Simulation summary

| Crystal | Symmetry | Case | Method | Result |
|---|---|---|---|---|
| BaO$_3$Zn$_2$ | Immm, orthorhombic | point defect $\mathrm{Mg_{i}}$ | the study of a defect (r2SCAN, against HSE06's band edges) | defect formation energy E$_f$ (E$_F$ at midgap, most favorable chemical potentials) 3.11 eV; formation energy of the interstitial with the Fermi level at midgap, referenced to the pure element 0.40 eV |
| GeAs2Se4 | R-3m | Zn on As's site | the study of a defect (r2SCAN+rVV10, against HSE06's band edges) | defect formation energy E$_f$ (E$_F$ at midgap, most favorable chemical potentials) 0.11 eV; defect formation energy E$_f$ (most stable site, E$_F$ at mid-gap, growth conditions favoring the defect) 0.11 eV |
| O$_5$V$_2$ | C2/m, monoclinic | point defect $\mathrm{Ge_{V}}$ | the study of a defect (r2SCAN+rVV10, against HSE06's band edges) | defect formation energy E$_f$ (E$_F$ at midgap, most favorable chemical potentials) 2.32 eV |
| ordered Mg$_{0.5}$Hg$_{0.5}$Te | R3m, rhombohedral | point defect $\mathrm{Be_{i}}$ | the study of a defect (r2SCAN+rVV10, against HSE06's band edges) | defect formation energy E$_f$ (E$_F$ at midgap, most favorable chemical potentials) 1.27 eV; formation energy of the interstitial with the Fermi level at midgap, referenced to the pure element 0.67 eV |
| BaIn2Se4 | Fddd | Mn on In's site | the study of a defect (r2SCAN+rVV10, against HSE06's band edges) | defect formation energy E$_f$ (E$_F$ at midgap, most favorable chemical potentials) 0.24 eV |
| In$_2$O$_5$Sn | Pnma, orthorhombic | point defect $\mathrm{Al_{i}}$ | the study of a defect (r2SCAN, against HSE06's band edges) | defect formation energy E$_f$ (E$_F$ at midgap, most favorable chemical potentials) -2.57 eV; formation energy of the interstitial with the Fermi level at midgap, referenced to the pure element -6.64 eV |
| gamma-NOTa | - | point defect $\mathrm{Cl_{i}}$ | the study of a defect (r2SCAN, against HSE06's band edges) | defect formation energy E$_f$ (E$_F$ at midgap, most favorable chemical potentials) 2.27 eV; chlorine interstitial defect formation energy relative to the pure element, with the Fermi level at midgap 0.67 eV |
| As$_2$Ba$_2$Ge | P2$_1$/c, monoclinic | point defect $\mathrm{C_{As}}$ | the study of a defect (r2SCAN+rVV10, against HSE06's band edges) | defect formation energy E$_f$ (E$_F$ at midgap, most favorable chemical potentials) 3.10 eV |
| InS | Pnnm, orthorhombic | point defect $\mathrm{Zn_{In}}$ | the study of a defect (r2SCAN, against HSE06's band edges) | defect formation energy E$_f$ (E$_F$ at midgap, most favorable chemical potentials) 1.12 eV |
| forsterite (Mg$_2$O$_4$Si) | Pnma, orthorhombic | point defect $\mathrm{Si_{i}}$ | the study of a defect (r2SCAN, against HSE06's band edges) | defect formation energy E$_f$ (E$_F$ at midgap, most favorable chemical potentials) 4.30 eV; formation energy of the interstitial with the Fermi level at midgap, referenced to the pure element 4.30 eV |
| ordered Mg$_{0.25}$Cd$_{0.75}$S | P$\bar{4}$3m, cubic | point defect $\mathrm{Sb_{S}}$ | the study of a defect (r2SCAN+rVV10, against HSE06's band edges) | defect formation energy E$_f$ (E$_F$ at midgap, most favorable chemical potentials) 1.89 eV |
| CaIrO3-type GeMgO$_3$ | - | point defect $\mathrm{O_{i}}$ | the study of a defect (r2SCAN, against HSE06's band edges) | defect formation energy E$_f$ (E$_F$ at midgap, most favorable chemical potentials) 3.28 eV; formation energy of the interstitial with the Fermi level at midgap, referenced to the pure element 2.18 eV |